Computed values

La2Bi2O7 [P21] / r²SCAN + SOC / VB spin splitting: 18 meV / spin splitting of the conduction band: 0.00 meV / spin-splitting coefficient αCB: 0.06 eV Å
dilithium peroxide (Li2O2) [Cmce] / r²SCAN + SOC / VB spin splitting: 0.00 meV / spin-splitting parameter α of the valence band: 0.00 eV Å / spin splitting of the conduction band: 0.00 meV / spin-splitting coefficient αCB: 0.00 eV Å
BaAgAs [P-6m2] / r²SCAN + SOC / VB spin splitting: 0.00 meV / spin splitting of the conduction band: 0.00 meV
CaMgS2 [Cmcm] / r²SCAN + SOC / VB spin splitting: 0.00 meV / spin-splitting parameter α of the valence band: 0.00 eV Å / spin splitting of the conduction band: 0.00 meV / spin-splitting coefficient αCB: 0.00 eV Å
Ag5BiSe4 [Immm] / r²SCAN + SOC / VB spin splitting: 0.00 meV / spin-splitting parameter α of the valence band: 0.00 eV Å / spin splitting of the conduction band: 0.00 meV / spin-splitting coefficient αCB: 0.00 eV Å
RbLiTeO4 [I-4] / r²SCAN + SOC / VB spin splitting: 0.00 meV / spin splitting of the conduction band: 0.00 meV
C6H22N4O16P4Zn4 [P-1] / r²SCAN + SOC / VB spin splitting: 0.00 meV / spin-splitting parameter α of the valence band: 0.00 eV Å / spin splitting of the conduction band: 0.00 meV / spin-splitting coefficient αCB: 0.00 eV Å
RhPCl2 [P3m1] / r²SCAN + SOC / VB spin splitting: 44 meV / spin splitting of the conduction band: 26 meV
Li2CeSe2S [Cmmm] / r²SCAN + SOC / VB spin splitting: 0.00 meV / spin-splitting parameter α of the valence band: 0.00 eV Å / spin splitting of the conduction band: 0.00 meV / spin-splitting coefficient αCB: 0.00 eV Å
gallium(II) iodide (GaI2) [C2/m] / r²SCAN + SOC / VB spin splitting: 0.00 meV / spin-splitting parameter α of the valence band: 0.00 eV Å / spin splitting of the conduction band: 0.00 meV / spin-splitting coefficient αCB: 0.00 eV Å
KNa2GaO3 [Pnma] / r²SCAN + SOC / VB spin splitting: 0.00 meV / spin-splitting parameter α of the valence band: 0.00 eV Å / spin splitting of the conduction band: 0.00 meV / spin-splitting coefficient αCB: 0.00 eV Å
Sr2CeThP4 [P2/m] / r²SCAN + SOC / VB spin splitting: 0.00 meV / spin-splitting parameter α of the valence band: 0.00 eV Å / spin splitting of the conduction band: 0.00 meV / spin-splitting coefficient αCB: 0.00 eV Å